PBEsol + transition-state theory with r2SCAN vibrations run on Al3Nb (niobium trialuminide) (space group I4/mmm), V_Al–V_Nb complex, D022 structure (remark: the same calculation in r2SCAN missed its lab check on diffusion in compounds; a lower path may exist) finished: log10 of the defect's own diffusion coefficient in cm²/s at 300 °C (along c) = -30.2
r2SCAN on r2SCAN+rVV10 geometries run on bare (110)-oriented tungsten surface, surface W atom (bonded to 10 W, and to F of the adsorbate; 0.1 Å above the adsorbate-free surface's top heavy atom; one of 3 alike) beside intact adsorbed HfF4, coverage 0.88 per nm² finished: Bader charge of W (ground state) = 0.28 e, Bader charge of W (with the core hole, counting its charge) = -0.30 e, range of the initial-state W 4f7/2 shifts over the like atoms (highest less lowest) = 0.20 eV
PBE0-D3(BJ)//ωB97X-D3(BJ) run on gaseous Ir(N2)⁻, singlet, anion of: (dinitrogen)iridium (remark: a ground state's spin is unsure) finished: electronic energy of the triplet relative to the singlet = 0.25 eV
rev-vdW-DF2 run on *Ti(NH2)F2 + *H → *Ti(NH2)F + *HF on the mixed N/Ti-terminated TiN(100) surface (remark: this method missed its lab check; freeing the products takes more than this barrier; a reactant or product has no intact minimum) finished: activation barrier from the separately adsorbed reactants = 1.59 eV
r2SCAN+rVV10//rev-vdW-DF2 run on decomposition of surface-bound MoOBr3 to surface-bound MoBr3 and oxygen adatom on Mo(111) (remark: the same calculation in rev-vdW-DF2 missed its lab check; only an estimate, as no saddle converged; further bonds break past the saddle) finished: activation barrier from the adsorbed reactant = 0.03 eV
ωB97X-D3(BJ) run on the reactant complex of the gas-phase abstraction Ir(MeCp)(chd) + Cl → Ir(cyclo[C(CH2)CHCHCHCH])(chd) + HCl, doublet; chd: 1,3-cyclohexadiene finished: C-H distance (bond that the reaction breaks) = 1.10 Å, C-H Mayer bond order (bond that the reaction breaks) = 0.95, Cl-H distance (bond that the reaction forms) = 3.11 Å, Cl-H Mayer bond order (bond that the reaction forms) = 0.00
HISS run on alpha-quartz silicon dioxide, Mg_{Si}–H_{i} center, net spin 1 μB at charge -2 and 0 μB at charge -3 (remark: one charge is never the lowest (negative U); the pair isn't bound at some charges; an unsure charge correction; such values missed their lab check) finished: relaxation energy (charge -2, from the geometry of charge -3) = 3.47 eV, relaxation energy (charge -3, from the geometry of charge -2) = 3.29 eV
ωB97X-D3(BJ) run on Al(CH3)2Cl + SiHCl3 → Al(SiCl3)(CH3)2 + HCl (silylation, gas phase) finished: activation entropy at 298 K and 1 bar (from separated reactants, singlet path) = -165.7 J/(mol K), zero-point contribution to the activation enthalpy (from separated reactants, singlet path) = -5.7 kJ/mol
DD-r2SCAN run on diamond cubic silicon, point defect B_{i}, in its lowest form at each charge finished: lowest principal value of the elastic dipole (positive if it expands the crystal) (charge -1, Fermi level at the valence band top) = -7.1 eV, middle principal value of the elastic dipole (positive if it expands the crystal) (charge -1, Fermi level at the valence band top) = -6.4 eV, highest principal value of the elastic dipole (positive if it expands the crystal) (charge -1, Fermi level at the valence band top) = 15.5 eV
rev-vdW-DF2//r2SCAN+rVV10 run on C2H4 on the hydroxylated (-111) facet of monoclinic-phase HfO2 bearing both terminal (2.3 nm⁻²) and bridging (2.3 nm⁻²) OH, coverage 0.76 per nm², intact (remark: not checked against measurements) finished: adsorption energy (negative if bound) = -0.44 eV
RPBE run on Si atom adsorbed on the Si-terminated B20-RhSi(111) surface, ideal cut, lowest-energy termination (remark: the same calculation in r2SCAN missed its lab check on pure metals' adatoms; this ideal face wouldn't be stable in equilibrium) finished: migration barrier = 0.76 eV, activation energy of diffusion, formation plus migration (stoichiometric crystal at 300 °C) = 1.57 eV
HSE06 on r2SCAN geometries run on indium zinc oxide (amorphous, 1 In per 3 Zn), O atom (bonded to 1 In and 3 Zn; 3.29 Å from the defect) at an O vacancy (charge +2; the missing O was bonded to 2 In and 2 Zn; nearest metals In at 2.2 Å, Zn at 2.5 Å, Zn at 2.5 Å, In at 2.7 Å and In at 3.2 Å) (remark: such values missed their lab check; a learned potential made the glass; the sign means little, as η is near 1) finished: quadrupole coupling C_Q of ¹⁷O = -4.58 MHz
CCSD(T)//PBE0-D3(BJ) run on gas-phase reaction TaF5 + H2O → TaF4(OH) + HF (remark: not checked against measurements; the saddle lies below the separated products; the barrier from the reactants' complex may be much higher) finished: activation enthalpy at 298 K (one step, from separated reactants) = 1.9 kJ/mol
LAK on r2SCAN geometries run on non-crystalline In–Ga–Zn oxide with [In]:[Ga]:[Zn] = 2:1:2, O atom (bonded to 2 In, 1 Ga and 1 Zn; 3.22 Å from the defect) at an O vacancy holding one H (charge -1; as H on metal; the missing O was bonded to 3 In and 1 Ga; nearest metals Ga at 1.6 Å, In at 2.2 Å, In at 2.4 Å, In at 2.5 Å and Ga at 3.4 Å) (remark: such values missed their lab check; a learned potential made the glass; the structure isn't a minimum in HSE06; it may ionize in a larger cell; metals trap two of the electrons, and in HSE06 such forms are almost never as stable as charge +1) finished: quadrupole coupling C_Q of ¹⁷O = 2.12 MHz
B2GP-PLYP-D3(BJ)//ωB97X-D3(BJ) run on gas-phase dissociation SnMe2(OMe)2 → SnMe2(OMe) + OCH3 (remark: not checked against measurements) finished: bond dissociation energy at 0 K = 3.48 eV
a collision-limit estimate on ωB97M-V//PBE0-D3(BJ) run on the gas-phase reaction TaF4(NiPr2) → TaF4 + NiPr2 (remark: not checked against measurements) finished: log10 of an upper bound on the high-pressure rate constant in s⁻¹ (200 °C) = -19.1, log10 of an upper bound on the high-pressure rate constant in s⁻¹ (300 °C) = -12.3, log10 of an upper bound on the high-pressure rate constant in s⁻¹ (400 °C) = -7.5
LAK on r2SCAN geometries run on Te-substituted Si3Ge (P-4m2, 2.08% of Ge atoms replaced, dopant density 2.5×10²⁰ cm⁻³), ordered alloy, periodic array of neutral dopants, at the undoped r2SCAN lattice, no spin-orbit coupling (remark: not checked against measurements; its carriers are neither clearly free nor bound) finished: shift of the valence band edge on doping (aligned at the host's cores) = -0.022 eV, spectral weight kept by the valence band edge = 98 %, share of the valence band edge on Te = 0.5 %
unimolecular rate theory on PBE0-D3(BJ) run on gaseous Ru(PF3)5, 10 Pa in 100 Pa of N2 (remark: the same calculation in ωB97M-V missed its lab check on main-group rates) finished: log10 of an upper bound on the total one-step unimolecular decomposition rate in s⁻¹ (100 °C) = -6.5, log10 of an upper bound on the total one-step unimolecular decomposition rate in s⁻¹ (200 °C) = -0.9, log10 of an upper bound on the total one-step unimolecular decomposition rate in s⁻¹ (300 °C) = 2.7, log10 of an upper bound on the total one-step unimolecular decomposition rate in s⁻¹ (400 °C) = 5.2, temperature at which an upper bound on the total one-step unimolecular decomposition rate reaches 0.01 s⁻¹ = 175 °C
r2SCAN+rVV10 run on w-Al0.75Sc0.25N:B with B at 8.33% of cation sites, stress-free, one quasi-random Al32Sc12B4N48 cell finished: static permittivity perpendicular to c (at fixed strain) = 9.71, static permittivity along c (at fixed strain) = 12.14
r2SCAN ΔSCF run on indium zinc oxide (amorphous, 1 In per 2 Zn), Zn atom (neighbours O at 1.92, 1.97 and 2.00 Å; H at 1.75 Å; nearest metal In at 2.78 Å; 1.75 Å from the defect) at an O vacancy holding one H (charge +1; as H on metal; the missing O was bonded to 2 In and 2 Zn; nearest metals Zn at 2.0 Å, Zn at 2.1 Å, In at 2.1 Å, In at 2.4 Å and Zn at 3.4 Å) (remark: not checked against measurements; a learned potential made the glass; without the cell's charged background, about 0.2 eV higher per unit of positive charge) finished: core-level Zn 2p binding-energy shift (relative to its element's mean in the defect-free film) = 0.54 eV
r2SCAN+rVV10 run on initially bare Si0.5Ge0.5(100), with buckled dimers (p(2×2)), after adsorbing 0.8 HF per nm², removal of one surface atom as GeH(g), 1.23 nm² cell (remark: not checked against measurements; an upper bound; one random arrangement of the alloy) finished: removal energy (at the easiest site found, with any ligands taken from the surface) = 5.52 eV
ωB97M-V//ωB97X-D3(BJ) run on gaseous Co(OH)2, name: dihydroxocobalt finished: change in the cation's energy on relaxing from the neutral's geometry = -0.35 eV, change in the anion's energy on relaxing from the neutral's geometry = -0.23 eV
r2SCAN-D4//PBE0-D3(BJ) run on gas-phase reaction GaEt3 + NH3 → GaEt2(NH2) + C2H6 (remark: not checked against measurements) finished: reaction enthalpy at 298 K = -73.7 kJ/mol
CCSD(T)//ωB97X-D3(BJ) run on gas-phase ion-pair formation e⁻ + SnH3Et → SnH2Et⁺ + H⁻ + e⁻ (remark: not checked against measurements) finished: thermochemical threshold energy at 0 K = 9.53 eV